{"formula": "TiNbAlN", "sg": "P-6m2", "case": "neutral Nb-on-Al antisite defect (NbAl) (next to 6 Al and 6 Nb), 32-atom supercell", "xc": "DFT-PBEsol", "DOS near E_F (about ±0.4 eV) [states/eV per atom]": 0.467}
{"formula": "Fe₇Ni", "sg": "R-3m", "case": "neutral Fe vacancy (VFe) (site 3 of 4), 32-atom supercell", "xc": "r2SCAN+rVV10", "DOS near E_F (about ±0.4 eV) [states/eV per atom]": 0.583, "electron spin polarization in an energy window around E_F [%]": -55.31, "total spin magnetic moment of the cell [μ_B]": 76.69, "highest spin magnetic moment among all atomic sites [μ_B]": 2.999}
{"formula": "Ca₂AgZn₄Ge₃", "sg": "P-4m2", "case": "neutral Ca vacancy (VCa), 30-atom supercell", "xc": "DFT-PBEsol", "DOS near E_F (about ±0.4 eV) [states/eV per atom]": 0.304}
{"formula": "NbMoN₂", "sg": "Pmma", "case": "neutral N vacancy (VN) (next to 4 Mo and 2 Nb), 32-atom supercell", "xc": "hybrid DFT (HSE06)", "DOS near E_F (about ±0.4 eV) [states/eV per atom]": 0.339}
{"formula": "Sr₅Ga₅Bi", "sg": "P-6m2", "case": "neutral Sr vacancy (VSr) (5-fold site), 33-atom supercell", "xc": "DFT (r2SCAN)", "DOS near E_F (about ±0.4 eV) [states/eV per atom]": 0.316}
{"formula": "Y2NiAl4Si2", "sg": "I4/mmm", "xc": "DFT (r2SCAN)", "DOS near E_F (about ±0.4 eV) [states/eV per atom]": 0.307}
{"formula": "La2Pd3ZnGe4", "sg": "C222", "case": "Sn substituting for Ge (site 2 of 3), 1 in 12", "xc": "DFT-PBEsol", "DOS near E_F (about ±0.4 eV) [states/eV per atom]": 0.419}
{"formula": "UV2", "sg": "Fd-3m", "case": "Lu substituting for U, 1 in 8", "xc": "PBEsol+SOC", "DOS near E_F (about ±0.4 eV) [states/eV per atom]": 1.806}
{"formula": "NbCoAs", "sg": "Pnma", "xc": "r2SCAN+rVV10", "DOS near E_F (about ±0.4 eV) [states/eV per atom]": 0.726}
{"formula": "TiIr₂Al", "sg": "I4/mmm", "xc": "optB88-vdW", "DOS near E_F (about ±0.4 eV) [states/eV per atom]": 0.284}
{"formula": "η-Fe₅Si₃", "case": "Li substitutional on Fe (LiFe) (15-fold site), 1 of 20 replaced", "xc": "hybrid DFT (HSE06)", "DOS near E_F (about ±0.4 eV) [states/eV per atom]": 0.245, "electron spin polarization in an energy window around E_F [%]": -20.34, "total spin magnetic moment of the cell [μ_B]": 38.37, "highest spin magnetic moment among all atomic sites [μ_B]": 2.590}
{"formula": "HfTaNb₄B₈", "sg": "C2/m", "xc": "OFR2", "DOS near E_F (about ±0.4 eV) [states/eV per atom]": 0.247, "alloy formation enthalpy from the Immm parent compounds HfNb₂B₄ and TaNb₂B₄ [meV atom⁻¹]": -3.078}